DFT results

According to r2SCAN meta-GGA, the neutral V_In defect (site 1 of 2) in Al3Ga2In2P7 (R3m, rhombohedral) (42-atom cell) (remark: doubtful: the moment doesn't fit the electron count, so bands are partly filled on this k-mesh) has a total magnetization of the cell of 1.222 μB and a maximum spin magnetic moment on a single atom of 0.469 μB. At the r2SCAN meta-GGA level, a (100) film of Rh5V4 (about 8 Å thick ({110} on the underlying cubic axes), with Co for the outermost Rh) (remark: doubtful) shows a net magnetic moment μ of 0.17 Bohr magnetons per atom. According to r2SCAN meta-GGA, the (100) surface of YCo2Ge2 (P4/nmm) (6.0 Å film) has a mean nearest-neighbour (NN) spacing of 2.426 angstrom, a slab thickness d between the centres of the outermost atoms of 4.371 angstrom and a shortest interatomic distance of 2.242 angstrom. According to PET-OMat-S (machine-learned potential), As5P3 (P1, triclinic) (remark: doubtful: it includes the strain energy of another functional's geometry) has a mixing energy relative to P and As in the Cmce structure of 38.76 meV/atom. At the DFT-LDA level, the (0 0 1) face of BiCa2Na3O6 (Fddd, orthorhombic) (10.0 Å film) shows a computed smallest direct gap of 1.617 eV. According to r2SCAN+SOC, Ag2Br4Hg (I-4, tetragonal) has an electron band mass of 0.30 m_0. According to DFT (PBEsol), the (11-20) face of MgRh4Zr3 (R-3m, rhombohedral) (9.1 Å film) has a work function φ of 4.14 eV. At the HSE06 hybrid DFT level, the neutral Vac_V defect (site 3 of 7) in CoV15 (Cmmm, orthorhombic) (32-atom cell) shows a near-Fermi-level density of states (DOS, window half-width ≈ 0.4 eV) of 0.998 states/eV per atom. According to DFT-LDA, the (100) surface of MgAg2Cu (I-4m2) (9.8 Å film) (remark: doubtful: it includes the strain energy of another functional's geometry) has a γ_surf of 1.29 J m⁻². According to DFT (PBEsol), the (11-20) surface of Ge2STe (R3m) (4.0 Å film) has a mean nearest-neighbour (NN) spacing of 2.519 angstrom, a slab thickness d between the centres of the outermost atoms of 2.237 angstrom and a shortest interatomic distance of 2.431 angstrom. According to DFT (PBEsol), the (0 1 0) face of ordered W0.5Mo0.5Si0.5Ge1.5 (Cm, monoclinic) (9.8 Å film) has a work function φ of 4.82 eV. According to r2SCAN+D3(BJ), the neutral Te_Ti defect in a sheet of GeTe4Ti (36-atom cell) (remark: doubtful) has a CBM depth below vacuum of 4.07 eV. At the DFT (PBEsol) level, the (1 1 0) face of In2SrY3 (Pmc21, orthorhombic) (9.3 Å film) shows a mean nearest-neighbour (NN) spacing of 3.142 angstrom, a slab thickness d between the centres of the outermost atoms of 7.778 angstrom and a shortest interatomic distance of 2.996 angstrom. According to r2SCAN meta-GGA, the (1 0 0) face of Fe3Ir (Pmmn, orthorhombic) (6.0 Å film) (remark: doubtful) has a γ_surf of 2.14 J m⁻². According to HISS, the (1 0 0) face of GdPd2Si (Pnma, orthorhombic) (11.0 Å film) has a net magnetic moment μ of 1.84 Bohr magnetons per atom. At the r2SCAN+rVV10 level, the Li_Si defect in CsCl-type CoSi (1 in 16) shows a near-Fermi-level density of states (DOS, window half-width ≈ 0.4 eV) of 0.191 states/eV per atom, a DOS spin polarization near EF of 17.05 %, a total magnetization of the cell of 13.38 μB and a maximum spin magnetic moment on a single atom of 0.925 μB. At the DFT (PBEsol) level, Hg substituting for Al (site 4 of 4) in Ag5Cu2Al7 (P-6m2) (3.57% Hg) shows a near-Fermi-level density of states (DOS, window half-width ≈ 0.4 eV) of 0.246 states/eV per atom. According to DFT (PBEsol), the Cd_Al defect in Al2Ba2CaPt7 (C2/m, monoclinic) (1 in 6) has a substitution energy E_sub of 2.08 eV. According to HLE17, the (1 1 0) face of pyrite-type N2Pd (3.4 Å film) (remark: doubtful: the gap is so narrow that the bands may be crossed or inverted) has a computed smallest direct gap of 1.140 eV. At the HSE06 hybrid DFT level, MnAlF5 (Cmcm) shows a computed max. energy gap near EF of 5.769 eV, a computed ε(lowest unoccupied) − ε(highest occupied) of 5.769 eV and a maximum spin magnetic moment on a single atom of 4.396 μB. In experiments on MnAlF5 (phase not stated), the ordered moment is 4.05 μB (for Mn, 1.2 K). At the PET-OMat-S (machine-learned potential) level, the Ag_Cu defect in Heusler CeCu2In (1 in 16) shows a substitution energy E_sub of 0.09 eV. According to r2SCAN meta-GGA, ordered Hf0.75Zr0.25PdGe (Pm, monoclinic) has an E_f of -0.89 eV atom⁻¹. At the PET-OMat-S (machine-learned potential) level, the (110) surface of Ir2ZnAl (Fm-3m) (6.3 Å film) shows a γ_surf of 1.93 J m⁻². According to r2SCAN meta-GGA, the Sc_Zr defect (next to 8 In, 1 Mg and 3 Zr) in In6MgZr5 (P-1, triclinic) (1 in 10) has an a-axis lattice constant of 5.454 angstrom, a lattice parameter b of 6.278 angstrom, a cell length c of 8.279 angstrom, a ⟨d⟩ from the doped site to its 12 NNs of 3.139 angstrom and a change in cell volume per atom of 0.086 %.